Simulation summary

α-tin monoselenide, positive charge carriers (holes)
functional: r²SCAN+SOC
remark: The undoped crystal's own electrons and holes change the coefficient by 10 μV/K or more up to 10¹⁸ per cm³ at 900 K, and the second set's often at heavier doping and lower temperature too. Those values hang on the gap, and on giving electrons and holes the same relaxation time. r2SCAN usually makes a gap too narrow. HSE06 gives these bands a gap of 1.01 eV
S (900 K, doping 1e+18 cm⁻³): 348 μV/K
S (900 K, doping 1e+19 cm⁻³): 453 μV/K
S (900 K, doping 1e+20 cm⁻³): 266 μV/K
S (900 K, doping 1e+21 cm⁻³): 105 μV/K

PtCaGe2 [Immm, no. 71], free carriers (electrons)
functional: HSE06+SOC
S (900 K, doping 1e+18 cm⁻³): -9 μV/K
S (900 K, doping 1e+19 cm⁻³): -9 μV/K
S (900 K, doping 1e+20 cm⁻³): -9 μV/K
S (900 K, doping 1e+21 cm⁻³): -5 μV/K